DFT results

1. diamond cubic Si in Fd-3m, N on Si's site, charge +1: DFT-HSE06 direction-independent on-site spring constant k of nitrogen 10.3 eV/Å²
2. cubic diamond (C), Nᵢ center, in the q = -1 charge state: DFT-r2SCAN N self-force constant along the softest principal axis 12.2 eV/Å², N self-force constant in the principal direction of intermediate stiffness 73.5 eV/Å², N self-force constant along the stiffest principal axis 101 eV/Å²